Calculated properties

low-density non-crystalline InGaZnO$_4$ (mass density 4.75 g/cm³), In atom (neighbours O at 2.04, 2.16, 2.16 and 2.24 Å; H at 1.82 Å; nearest metal In at 3.04 Å; 1.66 Å from the defect) at an O vacancy holding one H (charge +1; as H on metal; the missing O was bonded to 2 In and 1 Zn; nearest metals In at 1.7 Å, In at 2.4 Å, Ga at 3.1 Å, Zn at 3.3 Å and In at 3.6 Å) / r²SCAN (remark: not checked against measurements; a learned potential made the glass; without the cell's charged background, about 0.2 eV higher per unit of positive charge; with the core hole its sign may differ) / initial-state In 1s core-level binding energy shift relative to the In average in the defect-free film: 0.32 eV / In 1s binding energy shift without final-state effects, relative to the same atom in the absence of the defect: 0.06 eV